Calculated properties

Formula	System	Method	Remark	Result
gas-phase reaction AuCl(NCMe) → AuCl + MeCN	NCMe: acetonitrile	a collision-limit estimate on CCSD(T)//PBE0-D3(BJ)	not checked against measurements	upper-limit estimate of log10(k$_∞$ / s⁻¹) at T = 200 °C -1.7; upper-limit estimate of log10(k$_∞$ / s⁻¹) at T = 300 °C 1.7; upper-limit estimate of log10(k$_∞$ / s⁻¹) at T = 400 °C 4.1
gas-phase reaction TiCl(NH2)3 → Ti(NH2)3 + Cl	-	a collision-limit estimate on r2SCAN-D4//PBE0-D3(BJ)	not checked against measurements	upper-limit estimate of log10(k$_∞$ / s⁻¹) at T = 200 °C -33.6; upper-limit estimate of log10(k$_∞$ / s⁻¹) at T = 300 °C -24.7; upper-limit estimate of log10(k$_∞$ / s⁻¹) at T = 400 °C -18.5
gas-phase reaction Co(CO)3(NO) → Co(CO)2(NO) + CO	-	a collision-limit estimate on PBE0-D3(BJ)	not checked against measurements; the functionals disagree widely	upper-limit estimate of log10(k$_∞$ / s⁻¹) at T = 200 °C 2.9; upper-limit estimate of log10(k$_∞$ / s⁻¹) at T = 300 °C 5.7; upper-limit estimate of log10(k$_∞$ / s⁻¹) at T = 400 °C 7.6
gas-phase reaction Si(nPr)Cl3 → SiCl3 + nPr	-	a collision-limit estimate on ωB97M(2)//PBE0-D3(BJ)	not checked against measurements	upper-limit estimate of log10(k$_∞$ / s⁻¹) at T = 200 °C -22.9; upper-limit estimate of log10(k$_∞$ / s⁻¹) at T = 300 °C -15.4; upper-limit estimate of log10(k$_∞$ / s⁻¹) at T = 400 °C -10.1
gas-phase reaction Ta(NEtMe)5 → Ta(NEtMe)4 + NEtMe	-	a collision-limit estimate on PBE0-D3(BJ)	not checked against measurements	upper-limit estimate of log10(k$_∞$ / s⁻¹) at T = 200 °C -6.4; upper-limit estimate of log10(k$_∞$ / s⁻¹) at T = 300 °C -1.5; upper-limit estimate of log10(k$_∞$ / s⁻¹) at T = 400 °C 1.9
gas-phase reaction Sn(NMe2)(OiPr)3 → Sn(NMe2)(OiPr)2 + OiPr	-	a collision-limit estimate on CCSD(T)//PBE0-D3(BJ)	not checked against measurements; the program warned about an electronic state	upper-limit estimate of log10(k$_∞$ / s⁻¹) at T = 200 °C -20.5; upper-limit estimate of log10(k$_∞$ / s⁻¹) at T = 300 °C -13.1; upper-limit estimate of log10(k$_∞$ / s⁻¹) at T = 400 °C -7.9
gas-phase reaction V(NCO)4 → V(NCO)3 + NCO	-	a collision-limit estimate on ωB97M-V//PBE0-D3(BJ)	not checked against measurements; unsure, as CCSD(T) disagrees	upper-limit estimate of log10(k$_∞$ / s⁻¹) at T = 200 °C -14.6; upper-limit estimate of log10(k$_∞$ / s⁻¹) at T = 300 °C -8.9; upper-limit estimate of log10(k$_∞$ / s⁻¹) at T = 400 °C -4.8
gas-phase reaction Ni(PF3)4 → Ni(PF3)3 + PF3	-	a collision-limit estimate on PBE0-D3(BJ)	not checked against measurements	upper-limit estimate of log10(k$_∞$ / s⁻¹) at T = 200 °C 4.6; upper-limit estimate of log10(k$_∞$ / s⁻¹) at T = 300 °C 7.6; upper-limit estimate of log10(k$_∞$ / s⁻¹) at T = 400 °C 9.6
the gas-phase reaction Ta(NtBu)Me3 → Ta(NtBu)Me2 + Me	-	a collision-limit estimate on ωB97M-V//PBE0-D3(BJ)	not checked against measurements	upper-limit estimate of log10(k$_∞$ / s⁻¹) at T = 200 °C -19.0; upper-limit estimate of log10(k$_∞$ / s⁻¹) at T = 300 °C -12.5; upper-limit estimate of log10(k$_∞$ / s⁻¹) at T = 400 °C -7.8
gas-phase reaction BiCl2Br → BiCl2 + Br	-	a collision-limit estimate on PBE0-D3(BJ)	not checked against measurements	upper-limit estimate of log10(k$_∞$ / s⁻¹) at T = 200 °C -11.5; upper-limit estimate of log10(k$_∞$ / s⁻¹) at T = 300 °C -6.6; upper-limit estimate of log10(k$_∞$ / s⁻¹) at T = 400 °C -3.2
the gas-phase reaction InMe(NMe2)2 → In(NMe2)2 + Me	-	a collision-limit estimate on ωB97M(2)//PBE0-D3(BJ)	not checked against measurements	upper-limit estimate of log10(k$_∞$ / s⁻¹) at T = 200 °C -12.0; upper-limit estimate of log10(k$_∞$ / s⁻¹) at T = 300 °C -6.8; upper-limit estimate of log10(k$_∞$ / s⁻¹) at T = 400 °C -3.1
the gas-phase reaction Ti(C5Me5)(NEtMe)3 → Ti(C5Me5)(NEtMe)2 + NEtMe	-	a collision-limit estimate on r2SCAN-D4//PBE0-D3(BJ)	not checked against measurements	upper-limit estimate of log10(k$_∞$ / s⁻¹) at T = 200 °C -6.6; upper-limit estimate of log10(k$_∞$ / s⁻¹) at T = 300 °C -1.7; upper-limit estimate of log10(k$_∞$ / s⁻¹) at T = 400 °C 1.7
the gas-phase reaction GeMe3(acac) → GeMe3 + acac	acac: acetylacetonato	a collision-limit estimate on ωB97M-V//PBE0-D3(BJ)	not checked against measurements	upper-limit estimate of log10(k$_∞$ / s⁻¹) at T = 200 °C -15.9; upper-limit estimate of log10(k$_∞$ / s⁻¹) at T = 300 °C -9.6; upper-limit estimate of log10(k$_∞$ / s⁻¹) at T = 400 °C -5.2
the gas-phase reaction Rh(hfac)(C2H4)2 → Rh(hfac)(C2H4) + C2H4	hfac: hexafluoroacetylacetonato	a collision-limit estimate on ωB97M(2)//PBE0-D3(BJ)	not checked against measurements	upper-limit estimate of log10(k$_∞$ / s⁻¹) at T = 200 °C -1.8; upper-limit estimate of log10(k$_∞$ / s⁻¹) at T = 300 °C 1.8; upper-limit estimate of log10(k$_∞$ / s⁻¹) at T = 400 °C 4.4
gas-phase reaction [Zn(NHtBu)2]2 → 2 Zn(NHtBu)2	-	a collision-limit estimate on ωB97M(2)//PBE0-D3(BJ)	not checked against measurements	upper-limit estimate of log10(k$_∞$ / s⁻¹) at T = 200 °C 3.6; upper-limit estimate of log10(k$_∞$ / s⁻¹) at T = 300 °C 6.7; upper-limit estimate of log10(k$_∞$ / s⁻¹) at T = 400 °C 8.9
the gas-phase reaction MoF4 → MoF3 + F	-	a collision-limit estimate on ωB97M(2)//PBE0-D3(BJ)	not checked against measurements	upper-limit estimate of log10(k$_∞$ / s⁻¹) at T = 200 °C -31.5; upper-limit estimate of log10(k$_∞$ / s⁻¹) at T = 300 °C -23.0; upper-limit estimate of log10(k$_∞$ / s⁻¹) at T = 400 °C -17.1
gas-phase reaction ReCp(CO)2(PH3) → ReCp(CO)(PH3) + CO	-	a collision-limit estimate on ωB97M-V//PBE0-D3(BJ)	not checked against measurements; a ground state's spin is unsure	upper-limit estimate of log10(k$_∞$ / s⁻¹) at T = 200 °C -13.1; upper-limit estimate of log10(k$_∞$ / s⁻¹) at T = 300 °C -7.6; upper-limit estimate of log10(k$_∞$ / s⁻¹) at T = 400 °C -3.7
gas-phase reaction ReCp(CO)2(thf) → ReCp(CO)(thf) + CO	thf: tetrahydrofuran	a collision-limit estimate on CCSD(T)//PBE0-D3(BJ)	not checked against measurements	upper-limit estimate of log10(k$_∞$ / s⁻¹) at T = 200 °C -7.9; upper-limit estimate of log10(k$_∞$ / s⁻¹) at T = 300 °C -3.4; upper-limit estimate of log10(k$_∞$ / s⁻¹) at T = 400 °C -0.2
the gas-phase reaction SnH3(NEt2) → SnH3 + NEt2	-	a collision-limit estimate on PBE0-D3(BJ)	not checked against measurements	upper-limit estimate of log10(k$_∞$ / s⁻¹) at T = 200 °C -7.2; upper-limit estimate of log10(k$_∞$ / s⁻¹) at T = 300 °C -2.8; upper-limit estimate of log10(k$_∞$ / s⁻¹) at T = 400 °C 0.4
gas-phase reaction PFCl2 → PCl2 + F	-	a collision-limit estimate on ωB97M-V//PBE0-D3(BJ)	not checked against measurements	upper-limit estimate of log10(k$_∞$ / s⁻¹) at T = 200 °C -37.1; upper-limit estimate of log10(k$_∞$ / s⁻¹) at T = 300 °C -27.6; upper-limit estimate of log10(k$_∞$ / s⁻¹) at T = 400 °C -21.0
gas-phase reaction WCl5(AsH3) → WCl5 + AsH3	-	a collision-limit estimate on CCSD(T)//PBE0-D3(BJ)	not checked against measurements; spin-orbit coupling is treated only roughly	upper-limit estimate of log10(k$_∞$ / s⁻¹) at T = 200 °C 11.6; upper-limit estimate of log10(k$_∞$ / s⁻¹) at T = 300 °C 12.5
gas-phase reaction Pd(dmamp)2 → Pd(dmamp) + dmamp	dmamp: 1-dimethylamino-2-methyl-2-propoxo	a collision-limit estimate on ωB97M(2)//PBE0-D3(BJ)	not checked against measurements; far from the other functionals	upper-limit estimate of log10(k$_∞$ / s⁻¹) at T = 200 °C -25.4; upper-limit estimate of log10(k$_∞$ / s⁻¹) at T = 300 °C -17.0; upper-limit estimate of log10(k$_∞$ / s⁻¹) at T = 400 °C -11.0
gas-phase reaction Ni(CO)3(py) → Ni(CO)3 + pyridine	py: pyridine	a collision-limit estimate on ωB97M(2)//PBE0-D3(BJ)	not checked against measurements	upper-limit estimate of log10(k$_∞$ / s⁻¹) at T = 200 °C 4.2; upper-limit estimate of log10(k$_∞$ / s⁻¹) at T = 300 °C 6.6; upper-limit estimate of log10(k$_∞$ / s⁻¹) at T = 400 °C 8.2
gas-phase reaction La(EtCp)3 → La(EtCp)2 + EtCp	-	a collision-limit estimate on ωB97M(2)//PBE0-D3(BJ)	not checked against measurements	upper-limit estimate of log10(k$_∞$ / s⁻¹) at T = 200 °C -26.5; upper-limit estimate of log10(k$_∞$ / s⁻¹) at T = 300 °C -18.2; upper-limit estimate of log10(k$_∞$ / s⁻¹) at T = 400 °C -12.3
gas-phase reaction InCl2(OSiH3) → InCl(OSiH3) + Cl	-	a collision-limit estimate on r2SCAN-D4//PBE0-D3(BJ)	not checked against measurements	upper-limit estimate of log10(k$_∞$ / s⁻¹) at T = 200 °C -22.0; upper-limit estimate of log10(k$_∞$ / s⁻¹) at T = 300 °C -15.2; upper-limit estimate of log10(k$_∞$ / s⁻¹) at T = 400 °C -10.4
the gas-phase reaction PCl2(NEtMe) → PCl2 + NEtMe	-	a collision-limit estimate on CCSD(T)//PBE0-D3(BJ)	not checked against measurements	upper-limit estimate of log10(k$_∞$ / s⁻¹) at T = 200 °C -13.8; upper-limit estimate of log10(k$_∞$ / s⁻¹) at T = 300 °C -7.9; upper-limit estimate of log10(k$_∞$ / s⁻¹) at T = 400 °C -3.8
gas-phase reaction AlCl2(OPh) → AlCl2 + OPh	-	a collision-limit estimate on PBE0-D3(BJ)	not checked against measurements	upper-limit estimate of log10(k$_∞$ / s⁻¹) at T = 200 °C -23.0; upper-limit estimate of log10(k$_∞$ / s⁻¹) at T = 300 °C -15.6; upper-limit estimate of log10(k$_∞$ / s⁻¹) at T = 400 °C -10.5
gas-phase reaction AlBr3(SMe2) → AlBr3 + Me2S	-	a collision-limit estimate on CCSD(T)//PBE0-D3(BJ)	not checked against measurements	upper-limit estimate of log10(k$_∞$ / s⁻¹) at T = 200 °C 5.0; upper-limit estimate of log10(k$_∞$ / s⁻¹) at T = 300 °C 7.3; upper-limit estimate of log10(k$_∞$ / s⁻¹) at T = 400 °C 9.0
the gas-phase reaction Pt(PMe3)2 → Pt(PMe3) + PMe3	-	a collision-limit estimate on ωB97M(2)//PBE0-D3(BJ)	not checked against measurements	upper-limit estimate of log10(k$_∞$ / s⁻¹) at T = 200 °C -6.2; upper-limit estimate of log10(k$_∞$ / s⁻¹) at T = 300 °C -1.9; upper-limit estimate of log10(k$_∞$ / s⁻¹) at T = 400 °C 1.2
gas-phase reaction SiH2Et2 → SiHEt2 + H	-	a collision-limit estimate on r2SCAN-D4//PBE0-D3(BJ)	not checked against measurements	upper-limit estimate of log10(k$_∞$ / s⁻¹) at T = 200 °C -23.9; upper-limit estimate of log10(k$_∞$ / s⁻¹) at T = 300 °C -16.7; upper-limit estimate of log10(k$_∞$ / s⁻¹) at T = 400 °C -11.7
gas-phase reaction AsMe2(NEtMe) → AsMe2 + NEtMe	-	a collision-limit estimate on PBE0-D3(BJ)	not checked against measurements	upper-limit estimate of log10(k$_∞$ / s⁻¹) at T = 200 °C -4.8; upper-limit estimate of log10(k$_∞$ / s⁻¹) at T = 300 °C -0.5; upper-limit estimate of log10(k$_∞$ / s⁻¹) at T = 400 °C 2.5
gas-phase reaction SiF3(SH) → SiF3 + SH	-	a collision-limit estimate on r2SCAN-D4//PBE0-D3(BJ)	not checked against measurements	upper-limit estimate of log10(k$_∞$ / s⁻¹) at T = 200 °C -25.4; upper-limit estimate of log10(k$_∞$ / s⁻¹) at T = 300 °C -17.9; upper-limit estimate of log10(k$_∞$ / s⁻¹) at T = 400 °C -12.7